formula & system & functional & remark & result \\
\hline
pristine AlN(10$\bar{1}$0) & etch step CH2F2(g) → CH2 (on 1 N) + 2 F (each on 1 Al), with the surface's Al-N formed, and Al-N parted (CH2F2 breaking its C-F bond), 0.93 nm² slab model & transition-state theory on RPBE//r2SCAN+rVV10 & not checked against measurements; crowded by its periodic images & log10 of the rate of crossing the barrier in s⁻¹ (from the gas at 1 Torr, per free site, 250 °C) -3.3; log10 of the rate of crossing the barrier in s⁻¹ (from the gas at 1 Torr, per free site, 600 °C) -1.1; log10 of the rate constant of crossing the barrier in s⁻¹ (from the adsorbed state, 25 °C) 2.6 \\
α-cristobalite SiO$_2$(101) with 4.9 F atoms per nm² & ligand transfer F* + SnCl2 → Cl* + SnFCl, which hands Cl to a top Si atom (originally bonded to 3 O and 1 F), A = 1.63 nm² per surface cell & transition-state theory on ωB97M-V//r2SCAN+rVV10 with a CCSD(T) cluster correction & r2SCAN+rVV10 missed its lab check on barriers; a lower path may exist & log10 of the rate of crossing the barrier in s⁻¹ (from the gas at 1 Torr, per free site, 150 °C) -10.1; log10 of the rate of crossing the barrier in s⁻¹ (from the gas at 1 Torr, per free site, 250 °C) -8.0; log10 of the rate of crossing the barrier in s⁻¹ (from the gas at 1 Torr, per free site, 350 °C) -6.6; log10 of the rate constant of crossing the barrier in s⁻¹ (from the adsorbed state, 150 °C) -3.9; log10 of the rate constant of crossing the barrier in s⁻¹ (from the adsorbed state, 250 °C) -0.9; log10 of the rate constant of crossing the barrier in s⁻¹ (from the adsorbed state, 350 °C) 1.2 \\
otherwise unpassivated InN(11$\bar{2}$0) surface & reaction H2O(g) + CH3* → OH* + CH4(g) (exchange with a surface group; the molecule's H atom bonds to the surface group's C atom, and the rest of the molecule stays on the surface) at a surface In atom, neighbouring N site occupied by H, cell area 1.40 nm² & transition-state theory on HSE06-D3(BJ)//r2SCAN+rVV10 & not checked against measurements & log10 of the rate of crossing the barrier in s⁻¹ (from the gas at 1 Torr, per free site, 400 °C) 1.7; log10 of the rate of crossing the barrier in s⁻¹ (from the gas at 1 Torr, per free site, 550 °C) 1.6; log10 of the rate of crossing the barrier in s⁻¹ (from the gas at 1 Torr, per free site, 700 °C) 1.6; log10 of the rate constant of crossing the barrier in s⁻¹ (from the adsorbed state, 400 °C) 3.2; log10 of the rate constant of crossing the barrier in s⁻¹ (from the adsorbed state, 550 °C) 4.9; log10 of the rate constant of crossing the barrier in s⁻¹ (from the adsorbed state, 700 °C) 6.0 \\
clean rutile GeO$_2$(110) surface & etch step CHF3(g) → CHF2 (on 1 O) + F (on 1 Ge) (CHF3 breaking its C-F bond), 1.07 nm² slab model & transition-state theory on rev-vdW-DF2//r2SCAN+rVV10 & not checked against measurements; a lower path may exist; sensitive to the slab's thickness & log10 of the rate of crossing the barrier in s⁻¹ (from the gas at 1 Torr, per free site, 25 °C) -10.1; log10 of the rate of crossing the barrier in s⁻¹ (from the gas at 1 Torr, per free site, 250 °C) -5.3; log10 of the rate of crossing the barrier in s⁻¹ (from the gas at 1 Torr, per free site, 600 °C) -2.5; log10 of the rate constant of crossing the barrier in s⁻¹ (from the adsorbed state, 25 °C) -6.4; log10 of the rate constant of crossing the barrier in s⁻¹ (from the adsorbed state, 250 °C) 1.5; log10 of the rate constant of crossing the barrier in s⁻¹ (from the adsorbed state, 600 °C) 5.7 \\
TiN(111), with a full layer of O in the places of the next N, and H on one O in three & reaction O-H* + WF6 → O-WF5* + HF (first ligand exchange), lateral cell area of 0.93 nm² & transition-state theory on r2SCAN+rVV10 & this method missed its lab check on barriers; the products lie above the transition state & log10 of the rate of crossing the barrier in s⁻¹ (from the gas at 1 Torr, per free site, 300 °C) 4.2; log10 of the rate of crossing the barrier in s⁻¹ (from the gas at 1 Torr, per free site, 400 °C) 3.9; log10 of the rate constant of crossing the barrier in s⁻¹ (from the adsorbed state, 100 °C) 3.5; log10 of the rate constant of crossing the barrier in s⁻¹ (from the adsorbed state, 200 °C) 5.3; log10 of the rate constant of crossing the barrier in s⁻¹ (from the adsorbed state, 300 °C) 6.4; log10 of the rate constant of crossing the barrier in s⁻¹ (from the adsorbed state, 400 °C) 7.2 \\
F/NH-terminated β-Si$_3$N$_4$(0001) (6.0 F/nm², 6.0 NH/nm²) & ligand transfer F* + In(CH3)3 → CH3* + InF(CH3)2, which hands CH3 to a top Si atom (originally bonded to 3 N and 1 F), A = 1.50 nm² per surface cell & transition-state theory on HSE06-D3(BJ)//r2SCAN+rVV10 & r2SCAN+rVV10 missed its lab check on barriers; a higher saddle may lie on the way & log10 of the rate of crossing the barrier in s⁻¹ (from the gas at 1 Torr, per free site, 150 °C) -17.0; log10 of the rate of crossing the barrier in s⁻¹ (from the gas at 1 Torr, per free site, 250 °C) -14.0; log10 of the rate of crossing the barrier in s⁻¹ (from the gas at 1 Torr, per free site, 350 °C) -11.9; log10 of the rate constant of crossing the barrier in s⁻¹ (from the adsorbed state, 150 °C) -11.5; log10 of the rate constant of crossing the barrier in s⁻¹ (from the adsorbed state, 250 °C) -7.2; log10 of the rate constant of crossing the barrier in s⁻¹ (from the adsorbed state, 350 °C) -4.3 \\
clean GaP(110) surface & etch step *PH + HCl(g) → Cl (on 1 Ga) + *PH-H (HCl splitting its H-Cl bond; once the site has reacted with 1 HCl), A = 1.25 nm² per surface cell & transition-state theory on ωB97M-V//r2SCAN+rVV10 & not checked against measurements & log10 of the rate of crossing the barrier in s⁻¹ (from the gas at 1 Torr, per free site, 250 °C) -0.4; log10 of the rate of crossing the barrier in s⁻¹ (from the gas at 1 Torr, per free site, 600 °C) 1.0; log10 of the rate constant of crossing the barrier in s⁻¹ (from the adsorbed state, 25 °C) -4.3; log10 of the rate constant of crossing the barrier in s⁻¹ (from the adsorbed state, 250 °C) 3.2; log10 of the rate constant of crossing the barrier in s⁻¹ (from the adsorbed state, 600 °C) 7.3 \\
Ge(100)-(2×1), with one OH and one H on each dimer, and every OH on the same side of the row & etch step (*Ge)2(*GeH)Ge(OH) + HCl(g) → (*Ge)2GeCl(OH) + *GeH2 (HCl breaking the Ge-Ge dimer bond), at the Ge that starts bonded to O at 1.80, Ge at 2.44, Ge at 2.45 and Ge at 2.51 Å, whose 2.51 Å bond breaks, 1.28 nm² cell & transition-state theory on RPBE//r2SCAN+rVV10 & r2SCAN+rVV10 missed its lab check on barriers; a higher saddle may lie on the way; a lower path may exist & log10 of the rate of crossing the barrier in s⁻¹ (from the gas at 1 Torr, per free site, 25 °C) -19.9; log10 of the rate of crossing the barrier in s⁻¹ (from the gas at 1 Torr, per free site, 250 °C) -10.2; log10 of the rate of crossing the barrier in s⁻¹ (from the gas at 1 Torr, per free site, 600 °C) -4.9 \\
otherwise H-covered diamond(111) & reaction H(g) + F* → HF(g) (abstraction by a radical) at a surface C atom, a neighbouring C bears H, 0.88 nm² cell & transition-state theory on RPBE//r2SCAN+rVV10 & r2SCAN+rVV10 missed its lab check on barriers & log10 of the rate of crossing the barrier in s⁻¹ (from the gas at 1 Torr, per free site, 700 °C) 2.5; log10 of the rate of crossing the barrier in s⁻¹ (from the gas at 1 Torr, per free site, 900 °C) 3.1; log10 of the rate of crossing the barrier in s⁻¹ (from the gas at 1 Torr, per free site, 1100 °C) 3.5 \\
H-terminated Si(100)-(2×1) with one H per dimer atom & reaction Si-H* + SbCl3 → Si-SbCl2* + HCl (ligand exchange on a hydrogen-ended surface), lateral cell area of 1.18 nm² & transition-state theory on ωB97M-V//r2SCAN+rVV10 with a CCSD(T) cluster correction & not checked against measurements; a lower path may exist & log10 of the rate of crossing the barrier in s⁻¹ (from the gas at 1 Torr, per free site, 100 °C) -21.6; log10 of the rate of crossing the barrier in s⁻¹ (from the gas at 1 Torr, per free site, 200 °C) -16.7; log10 of the rate of crossing the barrier in s⁻¹ (from the gas at 1 Torr, per free site, 300 °C) -13.4; log10 of the rate of crossing the barrier in s⁻¹ (from the gas at 1 Torr, per free site, 400 °C) -11.1; log10 of the rate constant of crossing the barrier in s⁻¹ (from the adsorbed state, 100 °C) -15.9; log10 of the rate constant of crossing the barrier in s⁻¹ (from the adsorbed state, 200 °C) -9.8 \\
a-Si$_2$N$_2$O with coverages of 1.7 nm⁻² for NH$_2$, 3.4 nm⁻² for OH and 3.4 nm⁻² for NH & etch step (*NH)(*O)Si(OH)2 + H2O(g) → (*O)Si(OH)3 + *NH2 (H2O breaking the Si-N back bond, with a neighbouring group of the surface as the proton's relay; once the site has reacted with 1 H2O), reacting Si initially has nearest neighbors O at 1.62, 1.63 and 1.66 Å and N at 1.71 Å and loses its bond to the one at 1.71 Å, 1.18 nm² cell & transition-state theory on HSE06-D3(BJ)//r2SCAN+rVV10 & r2SCAN+rVV10 missed its lab check on barriers; its edge-sharing tetrahedra may be unusually reactive; one patch of a glass that a learned potential made; one site of one small amorphous model; the surface is metastable, as it has a lower form & log10 of the rate of crossing the barrier in s⁻¹ (from the gas at 1 Torr, per free site, 250 °C) -14.7; log10 of the rate of crossing the barrier in s⁻¹ (from the gas at 1 Torr, per free site, 600 °C) -8.0; log10 of the rate constant of crossing the barrier in s⁻¹ (from the adsorbed state, 25 °C) -28.0; log10 of the rate constant of crossing the barrier in s⁻¹ (from the adsorbed state, 250 °C) -10.8; log10 of the rate constant of crossing the barrier in s⁻¹ (from the adsorbed state, 600 °C) -1.7 \\
Si$_{0.5}$Ge$_{0.5}$(100) p(2×2), clean, with buckled (asymmetric) dimers & etch step CHF3(g) → CHF2 (on 1 Ge) + F (on 1 Si) (CHF3 breaking its C-F bond), 1.22 nm² slab model & transition-state theory on rev-vdW-DF2//r2SCAN+rVV10 & not checked against measurements; one random arrangement of the alloy & log10 of the rate of crossing the barrier in s⁻¹ (from the gas at 1 Torr, per free site, 25 °C) -5.6; log10 of the rate of crossing the barrier in s⁻¹ (from the gas at 1 Torr, per free site, 250 °C) -2.4; log10 of the rate of crossing the barrier in s⁻¹ (from the gas at 1 Torr, per free site, 600 °C) -0.5; log10 of the rate constant of crossing the barrier in s⁻¹ (from the adsorbed state, 25 °C) 1.6; log10 of the rate constant of crossing the barrier in s⁻¹ (from the adsorbed state, 250 °C) 5.9 \\
clean RuAl(110) surface & etch step CH3Cl(g) → CH3 (on 1 Al and 2 Ru) + Cl (on 2 Ru) (CH3Cl breaking its C-Cl bond), A = 1.00 nm² per surface cell & transition-state theory on r2SCAN+rVV10 & not checked against measurements; r2SCAN+rVV10's magnetism here may be an artefact & log10 of the rate of crossing the barrier in s⁻¹ (from the gas at 1 Torr, per free site, 250 °C) 4.1; log10 of the rate of crossing the barrier in s⁻¹ (from the gas at 1 Torr, per free site, 600 °C) 4.1; log10 of the rate constant of crossing the barrier in s⁻¹ (from the adsorbed state, 25 °C) 2.5; log10 of the rate constant of crossing the barrier in s⁻¹ (from the adsorbed state, 250 °C) 7.4; log10 of the rate constant of crossing the barrier in s⁻¹ (from the adsorbed state, 600 °C) 10.1 \\
amorphous HfF4 & ligand transfer F* + SiHCl(CH3)2 → H* + SiFCl(CH3)2, which hands H to a top Hf atom (originally bonded to 6 F), 1.39 nm² cell & transition-state theory on ωB97M-V//r2SCAN+rVV10 & r2SCAN+rVV10 missed its lab check on barriers; one site of one small amorphous model; the products lie above the transition state & log10 of the rate of crossing the barrier in s⁻¹ (from the gas at 1 Torr, per free site, 150 °C) -6.4; log10 of the rate of crossing the barrier in s⁻¹ (from the gas at 1 Torr, per free site, 250 °C) -5.3; log10 of the rate of crossing the barrier in s⁻¹ (from the gas at 1 Torr, per free site, 350 °C) -4.5; log10 of the rate constant of crossing the barrier in s⁻¹ (from the adsorbed state, 150 °C) -3.5; log10 of the rate constant of crossing the barrier in s⁻¹ (from the adsorbed state, 250 °C) -0.6; log10 of the rate constant of crossing the barrier in s⁻¹ (from the adsorbed state, 350 °C) 1.4 \\
hydroxylated α-Al$_2$O$_3$(0001), with 15.3 bridging OH per nm² & reaction O-Al(iBu)2* + H2O → O-Al(iBu)(OH)* + isobutane (co-reactant's ligand exchange; following O-H* + Al(iBu)3 → O-Al(iBu)2* + isobutane; the grafted Al is bonded to one O and one OH of the surface), lateral cell size 1.37 nm² & transition-state theory on r2SCAN+rVV10 & this method missed its lab check on barriers & log10 of the rate of crossing the barrier in s⁻¹ (from the gas at 1 Torr, per free site, 100 °C) 1.3; log10 of the rate of crossing the barrier in s⁻¹ (from the gas at 1 Torr, per free site, 200 °C) 1.5; log10 of the rate of crossing the barrier in s⁻¹ (from the gas at 1 Torr, per free site, 300 °C) 1.6; log10 of the rate of crossing the barrier in s⁻¹ (from the gas at 1 Torr, per free site, 400 °C) 1.6; log10 of the rate constant of crossing the barrier in s⁻¹ (from the adsorbed state, 100 °C) 2.5; log10 of the rate constant of crossing the barrier in s⁻¹ (from the adsorbed state, 200 °C) 4.5 \\
hydroxylated m-HfO$_2$($\bar{1}$11) with 2.3 terminal and 2.3 bridging OH per nm² & reaction O-GaMe2* + H2O → O-GaMe(OH)* + CH4 (co-reactant's ligand exchange; following O-H* + GaMe3 → O-GaMe2* + CH4; the grafted Ga is bonded to one O and one OH of the surface), lateral cell size 1.31 nm² & transition-state theory on r2SCAN+rVV10 & this method missed its lab check on barriers; a higher saddle may lie on the way; the barrier may be largely the molecule's release from another site & log10 of the rate of crossing the barrier in s⁻¹ (from the gas at 1 Torr, per free site, 400 °C) 3.2; log10 of the rate constant of crossing the barrier in s⁻¹ (from the adsorbed state, 100 °C) -2.8; log10 of the rate constant of crossing the barrier in s⁻¹ (from the adsorbed state, 200 °C) 0.4; log10 of the rate constant of crossing the barrier in s⁻¹ (from the adsorbed state, 300 °C) 2.5; log10 of the rate constant of crossing the barrier in s⁻¹ (from the adsorbed state, 400 °C) 4.0 \\
ZrF$_4$(100) in the β phase & ligand transfer F* + B(CH3)3 → CH3* + BF(CH3)2, which hands CH3 to a top Zr atom (originally bonded to 6 F), A = 1.54 nm² per surface cell & transition-state theory on rev-vdW-DF2//r2SCAN+rVV10 & r2SCAN+rVV10 missed its lab check on barriers; a lower path may exist; the products lie above the transition state & log10 of the rate of crossing the barrier in s⁻¹ (from the gas at 1 Torr, per free site, 150 °C) -5.8; log10 of the rate of crossing the barrier in s⁻¹ (from the gas at 1 Torr, per free site, 250 °C) -4.8; log10 of the rate of crossing the barrier in s⁻¹ (from the gas at 1 Torr, per free site, 350 °C) -4.1; log10 of the rate constant of crossing the barrier in s⁻¹ (from the adsorbed state, 150 °C) 3.9; log10 of the rate constant of crossing the barrier in s⁻¹ (from the adsorbed state, 250 °C) 5.1; log10 of the rate constant of crossing the barrier in s⁻¹ (from the adsorbed state, 350 °C) 6.0 \\
H-terminated 4H-SiC(0001) (one H per surface Si atom) & etch step (*C)3Si• + HF(g) → (*C)3SiF + H(g) (the dangling bond taking F from HF), 0.98 nm² slab model & transition-state theory on RPBE//r2SCAN+rVV10 & r2SCAN+rVV10 missed its lab check on barriers; a lower path may exist; on the hexagonally stacked one of this polytype's two terraces; semilocal DFT tends to lower or remove radicals' barriers & log10 of the rate of crossing the barrier in s⁻¹ (from the gas at 1 Torr, per free site, 25 °C) -12.9; log10 of the rate of crossing the barrier in s⁻¹ (from the gas at 1 Torr, per free site, 250 °C) -5.8; log10 of the rate of crossing the barrier in s⁻¹ (from the gas at 1 Torr, per free site, 600 °C) -2.0 \\
hydroxylated rutile SnO2(110), with 4.7 terminal OH and 4.7 bridging OH per nm² & reaction O-H* + InMe3 → O-InMe2* + CH4 (first ligand exchange), 1.29 nm² cell & transition-state theory on HSE06-D3(BJ)//r2SCAN+rVV10 & r2SCAN+rVV10 missed its lab check on barriers; other bonds change too; sensitive to the slab's thickness & log10 of the rate of crossing the barrier in s⁻¹ (from the gas at 1 Torr, per free site, 400 °C) 4.1; log10 of the rate constant of crossing the barrier in s⁻¹ (from the adsorbed state, 100 °C) 8.8; log10 of the rate constant of crossing the barrier in s⁻¹ (from the adsorbed state, 200 °C) 9.3; log10 of the rate constant of crossing the barrier in s⁻¹ (from the adsorbed state, 300 °C) 9.6; log10 of the rate constant of crossing the barrier in s⁻¹ (from the adsorbed state, 400 °C) 9.8 \\
(0001) LaF$_3$ surface & ligand transfer F* + HBr → Br* + HF, which hands Br to a top La atom (originally bonded to 9 F), A = 1.33 nm² per surface cell & transition-state theory on ωB97M-V//r2SCAN+rVV10 & r2SCAN+rVV10 missed its lab check on barriers; a lower path may exist; the products lie above the transition state & log10 of the rate of crossing the barrier in s⁻¹ (from the gas at 1 Torr, per free site, 350 °C) 4.6; log10 of the rate constant of crossing the barrier in s⁻¹ (from the adsorbed state, 150 °C) 11.0; log10 of the rate constant of crossing the barrier in s⁻¹ (from the adsorbed state, 250 °C) 11.2; log10 of the rate constant of crossing the barrier in s⁻¹ (from the adsorbed state, 350 °C) 11.4 \\
Ge(001)-(2×1):H & reaction Si3H8(g) + H* → Si2H5* + SiH4(g) (exchange with a surface group; the molecule's Si atom gives one of its own H atoms to the leaving group, and takes the surface's) at a surface Sn atom next to Ge, lateral cell area of 2.56 nm² & transition-state theory on ωB97M-V//r2SCAN+rVV10 & not checked against measurements; a lower path may exist & log10 of the rate of crossing the barrier in s⁻¹ (from the gas at 1 Torr, per free site, 300 °C) -9.1; log10 of the rate of crossing the barrier in s⁻¹ (from the gas at 1 Torr, per free site, 400 °C) -7.5; log10 of the rate of crossing the barrier in s⁻¹ (from the gas at 1 Torr, per free site, 500 °C) -6.3; log10 of the rate constant of crossing the barrier in s⁻¹ (from the adsorbed state, 300 °C) -2.0; log10 of the rate constant of crossing the barrier in s⁻¹ (from the adsorbed state, 400 °C) 0.2; log10 of the rate constant of crossing the barrier in s⁻¹ (from the adsorbed state, 500 °C) 1.9 \\
bare m-WO$_3$(001) surface & etch step SF4(g) → F (on 1 W) + SF3 (on 1 O) (SF4 breaking its S-F bond), A = 1.08 nm² per surface cell & transition-state theory on HSE06-D3(BJ)//r2SCAN+rVV10 & not checked against measurements; a higher saddle may lie on the way & log10 of the rate of crossing the barrier in s⁻¹ (from the gas at 1 Torr, per free site, 25 °C) -16.3; log10 of the rate of crossing the barrier in s⁻¹ (from the gas at 1 Torr, per free site, 250 °C) -9.2; log10 of the rate of crossing the barrier in s⁻¹ (from the gas at 1 Torr, per free site, 600 °C) -5.3; log10 of the rate constant of crossing the barrier in s⁻¹ (from the adsorbed state, 25 °C) -14.6; log10 of the rate constant of crossing the barrier in s⁻¹ (from the adsorbed state, 250 °C) -3.1; log10 of the rate constant of crossing the barrier in s⁻¹ (from the adsorbed state, 600 °C) 3.0 \\
pristine (001) facet of anatase TiO$_2$ & etch step CH2F2(g) → CH2 (on 2 O) + 2 F (each on 1 Ti), with the surface's Ti-O and Ti-O parted (CH2F2 breaking its C-F bond), A = 1.28 nm² per surface cell & transition-state theory on HSE06-D3(BJ)//r2SCAN+rVV10 & not checked against measurements; the surface is metastable, as it has a lower form & log10 of the rate of crossing the barrier in s⁻¹ (from the gas at 1 Torr, per free site, 25 °C) -1.6; log10 of the rate of crossing the barrier in s⁻¹ (from the gas at 1 Torr, per free site, 250 °C) -0.6; log10 of the rate of crossing the barrier in s⁻¹ (from the gas at 1 Torr, per free site, 600 °C) 0.2; log10 of the rate constant of crossing the barrier in s⁻¹ (from the adsorbed state, 25 °C) 1.7; log10 of the rate constant of crossing the barrier in s⁻¹ (from the adsorbed state, 250 °C) 6.3; log10 of the rate constant of crossing the barrier in s⁻¹ (from the adsorbed state, 600 °C) 8.8 \\